Simulation summary

We ran HSE06 on r2SCAN geometries on an O atom (bonded to 2 In, 1 Ga and 1 Zn; 3.27 Å from the defect) at an O vacancy holding one H (charge +1; as H on metal; the missing O was bonded to 3 In and 1 Zn; nearest metals In at 2.1 Å, In at 2.3 Å, In at 2.4 Å, Zn at 2.4 Å and Zn at 3.0 Å) in amorphous InGaZnO4 (remark: such values missed their lab check; a learned potential made the glass) and found that its ¹⁷O NMR quadrupolar coupling parameter C_Q is -3.05 MHz.